Computed values

scalar-relativistic Hartree-Fock predicts that an isolated pair of neutral He and Mn atoms (lowest electronic state found, spin-unrestricted) (remark: unlike r2SCAN's) has a number of unpaired electrons (nα − nβ) at r = 0.25 Å of 1, a number of unpaired electrons (nα − nβ) at r = 0.3 Å of 1, a number of unpaired electrons (nα − nβ) at r = 0.35 Å of 3, a number of unpaired electrons (nα − nβ) at r = 0.7 Å of 3, a number of unpaired electrons (nα − nβ) at r = 1 Å of 5 and a number of unpaired electrons (nα − nβ) at r = 1.1 Å of 5.

scalar-relativistic r2SCAN gives an isolated neutral He–N atom pair (lowest-lying state found, unrestricted orbitals) a number of unpaired electrons (nα − nβ) at r = 1.2 Å of 1, a number of unpaired electrons (nα − nβ) at r = 1.3 Å of 3, a number of unpaired electrons (nα − nβ) at r = 1.4 Å of 3, a number of unpaired electrons (nα − nβ) at r = 1.5 Å of 3, a number of unpaired electrons (nα − nβ) at r = 1.6 Å of 3 and a number of unpaired electrons (nα − nβ) at r = 1.8 Å of 3.